Task: estimate the rev-vdW-DF2 result for Ru(Me-amd)2(CO) adsorbed on Ru(10-15) (Me-amd: N,N'-dimethylacetamidinate) (remark: some starts fell apart, so it may be short-lived).
Answer: Ru-C bond length within the adsorbate 2.00 Å and C-O bond length within the adsorbate 1.21 Å